DFT results

Q: What does PBE+D3(BJ) give for InGa5N6 [R3]?
A: The calculated maximum gap around the Fermi energy is 1.283 eV and the calculated HOMO-LUMO gap is 1.283 eV.

Task: estimate the HSEsol result for InGa2PAs2 [P3m1].
Answer: calculated maximum gap around the Fermi energy 0.547 eV and calculated HOMO-LUMO gap 0.547 eV

Q: What does HSE06@PBE give for a freestanding sheet of Bi3Sb3Se4Te5?
A: The calculated maximum gap around the Fermi energy is 1.222 eV and the calculated HOMO-LUMO gap is 1.222 eV.

Q: What does DFT-LDA give for a neutral S vacancy in InGaSSe [R3m] (28-atom cell)?
A: The calculated maximum gap around the Fermi energy is 0.398 eV and the calculated HOMO-LUMO gap is 0.398 eV.